DFT results

We ran PET-OMAD-S (machine-learned potential) on the neutral phosphorus vacancy (site 1 of 2) in Y4P3Se (I4/mmm) (32-atom simulation cell, with respect to the elemental phases) and found that its defect formation energy is 3.94 eV.

We ran PET-OMat-S (machine-learned potential) on a neutral potassium-on-gold antisite in RbKAuSb (Ama2) (32-atom simulation cell, with respect to the elemental phases) and found that its defect formation energy is 1.23 eV.

When the neutral iridium vacancy in Sr2IrZn (R3m) (28-atom simulation cell, with respect to the elemental phases) is calculated with SG4 (remark: doubtful: it includes the strain energy of another functional's geometry), the defect formation energy is 0.51 eV.

When a neutral copper interstitial in YNiCuSi2 (I-4m2) (25-atom simulation cell, with respect to the elemental phases) is calculated with r2SCAN+rVV10, the defect formation energy is 2.97 eV.